{"compound": "amorphous InGaZnO4 with a low mass density of 4.75 g cm⁻³", "system": "O atom (bonded to 1 In, 1 Ga and 1 Zn at 1.84 to 2.12 Å), defect-free quenched configuration #8", "method": "LAK on r2SCAN geometries", "remark": "such values missed their lab check; a learned potential made the glass", "quadrupole coupling C_Q of ¹⁷O [MHz]": -3.79}